Compound; Space group; Functional; Transverse sound velocity vt of the polycrystalline aggregate [km s⁻¹]; θD^el [K]
MnNiCaGe2; I-4m2; DFT-PBEsol; 2.740; 356.9
GaIn3P2Sb2; Cm; PET-OMat-S+D3(BJ) (machine-learned potential); 2.224; 241.6
Ga5N2P2As; Imm2; DFT-PBEsol; 3.403; 442.2
CdMgSeS; Cc; DFT-PBEsol; 2.004; 229.1
MgLi2I4; C2/m; DFT-PBEsol; 1.283; 134.5
AlZnTa2; Amm2; HSEsol; 2.462; 325.9
NbTaZr2O8F2; P2; DFT-PBEsol; 3.493; 492.5
MgIn2Se2Te2; P1; DFT-PBEsol; 1.640; 172.7